Compound & Symmetry & System & Theory & Remark & Result \\
\hline
C$_6$H$_4$ClN$_3$ & Fdd2 & - & TASK & - & hole effective mass m$_h$* harmonically averaged over directions 4.170 m0 \\
C$_3$H$_9$ClSi & P2$_1$/m & biaxially strained by +3% in the (100) plane & r2SCAN+D3(BJ) & doubtful & hole effective mass m$_h$* harmonically averaged over directions 2.332 m0 \\
C$_2$N$_2$O$_6$S$_2$ & C2/c & - & TASK & doubtful & hole effective mass m$_h$* harmonically averaged over directions 7.034 m0 \\
Al$_3$As$_4$In$_3$Sb$_2$ & Cm & - & r2SCAN-L & doubtful: the gap is so narrow that the bands may be inverted & hole effective mass m$_h$* harmonically averaged over directions 0.160 m0 \\
C$_{10}$H$_6$O$_6$ & C2/c & external pressure of 4.5 GPa & optB88-vdW & - & hole effective mass m$_h$* harmonically averaged over directions 1.700 m0 \\
HgPb$_2$S$_5$Sn$_2$ & Cm & biaxially strained by +1% in the (001) plane & SCAN+rVV10 & - & hole effective mass m$_h$* harmonically averaged over directions 0.355 m0 \\
I$_6$Se$_2$Sn$_5$ & C2/m & lattice parameters set to Pb$_5$Se$_2$I$_6$ values & rev-vdW-DF2 & - & hole effective mass m$_h$* harmonically averaged over directions 1.143 m0 \\
In$_2$Mg$_2$O$_5$ & P6$_3$/mmc & - & PBEsol & doubtful & hole effective mass m$_h$* harmonically averaged over directions 3.407 m0 \\
Bi$_2$OSr$_5$Te & P4/mmm & - & TASK & - & hole effective mass m$_h$* harmonically averaged over directions 0.298 m0 \\
orthorhombic antiperovskite Ba$_3$GeO & - & - & PBEsol & doubtful: the gap is so narrow that the bands may be inverted & hole effective mass m$_h$* harmonically averaged over directions 0.297 m0 \\
NaInSe2 & I-42d & - & r2SCAN+rVV10 & - & hole effective mass m$_h$* harmonically averaged over directions 0.554 m0 \\
La$_2$O$_3$ & Pnma & biaxially strained by +1% in the (100) plane & PBEsol & - & hole effective mass m$_h$* harmonically averaged over directions 2.416 m0; elastic strain energy 1.485 meV/atom; average in-plane normal stress (+ tensile, − compressive) 1.683 GPa \\